1. Cr2MnCo (P4mm): r2SCAN meta-GGA mean Bader basin volume V_Bader of Cr 12.1 Å^3, mean Bader basin volume V_Bader of Mn 12.1 Å^3, mean Bader basin volume V_Bader of Co 13.4 Å^3
2. Ti2Nb3Al3 (Pmmm): r2SCAN meta-GGA free-carrier plasma energy without interband screening 3.33 eV, lowest principal unscreened plasma frequency 3.01 eV, energy of the lowest-lying plasmon 18.15 eV, localised surface plasmon Q factor (−ε1/ε2) for 633 nm light 0.15, αs (opaque sample) 38 %, luminous transmittance T_lum for a 10 nm thin film 22 %
3. Co2(PO4)Cl (C2/c): r2SCAN+U E_form -1.9 eV/atom
4. NaClF2 (P63/mmc): r2SCAN meta-GGA E_form -1.7 eV/atom